{"formula": "Ca2CuO2F2", "sg": "I4/mmm", "xc": "PBEsol", "mean atomic volume [Å3/atom]": 12.6}
{"formula": "ordered Hg0.25Zn0.75S0.5Se0.5", "sg": "No. 25", "xc": "PET-OMat-S (machine-learned potential)", "mean atomic volume [Å3/atom]": 23.5}
{"formula": "AgAlSe2", "sg": "No. 156", "case": "uniaxial [1-100] strain of +0.5%", "xc": "HSE06", "average transverse strain [%]": -0.132}
{"formula": "Rb2Ca2H4ClF", "sg": "No. 139", "xc": "LDA", "harmonic mean of the directional hole effective masses [m_0]": 0.641}
{"formula": "ZnS", "sg": "No. 156", "case": "biaxial ε∥ = -2%, (11-20) plane", "xc": "MACE-MPA-0 (machine-learned potential)", "strain energy per atom [meV per atom]": 6.460, "⟨σ∥⟩ (tension positive) [GPa]": -2.570}
{"formula": "BeZn3S2Se2", "sg": "Amm2", "xc": "PET-OMat-S (machine-learned potential)", "G_VRH [GPa]": 34.15, "Hill-averaged Young's modulus [GPa]": 87.32, "Hill-averaged Poisson ratio": 0.278, "longitudinal wave velocity of the polycrystalline aggregate [km/s]": 5.046, "polycrystalline transverse sound velocity [km/s]": 2.796, "elastic-constant Debye temperature TD [K]": 339.9}
{"formula": "EuGe2-type BaSi2", "case": "uniaxial [11-20] strain of -2.4%", "xc": "LDA", "average DOS within approximately ±0.2 eV of the Fermi level [states/eV per atom]": 0.343, "average band velocity magnitude at EF [10⁵ m/s]": 6.052, "strain energy per atom [meV per atom]": 3.999, "axial stress under uniaxial loading (tensile positive) [GPa]": -2.382}
{"formula": "SrCuPtGa2", "sg": "No. 119", "xc": "HSE06", "average DOS within approximately ±0.2 eV of the Fermi level [states/eV per atom]": 0.383}
{"formula": "Sr3YO", "sg": "No. 221", "xc": "HSE06", "formation energy per atom [eV atom⁻¹]": -0.73}
{"formula": "L11 PtCu", "sg": "No. 166", "case": "biaxial ε∥ = +4.5%, (11-20) plane", "xc": "MEAM (force field)", "mean atomic volume [Å3/atom]": 14.6}
{"formula": "PtIrAl2", "sg": "No. 119", "xc": "HSE06", "average DOS within approximately ±0.2 eV of the Fermi level [states/eV per atom]": 0.344, "average band velocity magnitude at EF [10⁵ m/s]": 6.507}
{"formula": "YRh2GaBC", "sg": "Fmm2", "xc": "OFR2", "average DOS within approximately ±0.4 eV of the Fermi level [states/eV per atom]": 0.410}